Computed values

crystal	system	method	remark	result
freestanding ZrO2 membrane with (100) faces and 8 cation layers, derived from the cubic Fm-3m polymorph	no adsorbates, symmetry imposed	r2SCAN+rVV10	not checked against measurements; keeps its phase only while its symmetry is held	mean cation–anion bond length in cation layer 1 (numbered from the surface, average of the two faces) 2.062 Å; mean cation–anion bond length in cation layer 2 (numbered from the surface, average of the two faces) 2.194 Å; mean cation–anion bond length in cation layer 3 (numbered from the surface, average of the two faces) 2.196 Å; mean cation–anion bond length in cation layer 4 (numbered from the surface, average of the two faces) 2.199 Å
ZrO2 (Pca2₁) doped with Ce at 6.25% of the cation sublattice	Zr30Ce2O64 SQS supercell, one configuration, matched to the polar phase's (001) plane at -2% biaxial strain, own lowest-energy orientation	HSE06 on r2SCAN+rVV10 geometries	not checked against measurements	energy of the highest filled state with respect to the polar Pca2_1 film's, with the anions as the alignment reference -0.04 eV; ΔEC relative to the polar Pca21 film (aligned at the anions) -0.13 eV
amorphous InGaZnO_x (In/Ga/Zn molar ratio 2/1/2)	Ga atom (bonded to 6 O; 3.96 Å from the defect) at an O vacancy (charge 0; the missing O was bonded to 1 In and 2 Ga; nearest metals Ga at 1.2 Å, In at 1.9 Å, Ga at 2.1 Å, Ga at 3.3 Å and Zn at 3.4 Å)	r²SCAN	such values missed their lab check; a learned potential made the glass; it may ionize in a larger cell	⁷¹Ga quadrupolar coupling constant C_Q 12.2 MHz; electric field gradient asymmetry parameter 0.20
α-CaF2	H atom occupying a F lattice site	G0W0@r2SCAN + r2SCAN relaxation energies	the host's gap may be too narrow; the carriers probably lie mostly on the host's atoms; not converged with the cell's size; not checked against measurements	transition level ε(2+/0) measured from the VBM 5.96 eV